low-cristobalite SiO2(101) carrying 4.9 single silanol (≡Si–OH) sites per nm², etch step (*O)3SiF + H2O(g) → (*O)2SiF(OH) + *OH (H2O breaking the Si-O back bond; biaxially strained by -4%), 1.50 nm² cell / HSE06-D3(BJ)//r2SCAN+rVV10 (remark: r2SCAN+rVV10 missed its lab check on barriers) / intrinsic activation barrier (referenced to the adsorbed reactants) 1.91 eV / E(TS) − E(separated reactants) 1.25 eV / reverse activation barrier 1.48 eV